Calculated properties

Cs2Pd9Pt4Rh2Te30 (P-3) | r2SCAN+rVV10 | V/N: 29.1 Å^3/atom
Ta₂IrAlO₈ (P4̄2₁m) | HSE06 hybrid DFT | V/N: 10.7 Å^3/atom
AlCuSi₂As₄ (P4̄2m) | r2SCAN+rVV10 | V/N: 20.9 Å^3/atom
ScKO₂ (I4̄2d) | HSE06 hybrid DFT | V/N: 17.9 Å^3/atom
CuPd₂Li₂ (I4/mmm) | r2SCAN meta-GGA | V/N: 13.5 Å^3/atom
TiMgLiSbO₆ (R3) | r2SCAN meta-GGA | V/N: 10.3 Å^3/atom
PtPd₆AgS₈ (P4̄) | OFR2 | V/N: 17.5 Å^3/atom
ThSiC2 (P21/c) | r2SCAN meta-GGA | V/N: 14.6 Å^3/atom
Sn₂CuIr (P3̄m1) | r2SCAN+rVV10 | V/N: 18.9 Å^3/atom
KBaScPoO6 (F-43m) | r2SCAN meta-GGA | V/N: 14.2 Å^3/atom
Cu₄ScP₂ (P4₂/mnm) | DFT-LDA | V/N: 12.6 Å^3/atom
KTaN2 (P4/nmm) | r2SCAN+rVV10 | V/N: 16.7 Å^3/atom